DFT results

trigonal Al₃PAsSb in P3m1 by GGA-PBEsol → unit cell dimension a 4.077 Å, lattice parameter c 10.03 Å, ρ 3.551 g cm⁻³, average distance from each atom to its closest neighbor 2.454 Å
hexagonal TiN in P6̄m2 by r²SCAN → elastic stiffness coefficient c12 166.8 GPa, elastic stiffness coefficient c13 67.40 GPa, elastic stiffness coefficient c33 715.4 GPa, elastic stiffness coefficient c44 120.5 GPa, largest local magnetic moment (spin contribution) 0.623 μ_B, polycrystalline Poisson's ratio ν (Hill average) 0.232 [lab value: TiN (Fm-3m): Poisson's ratio = 0.25]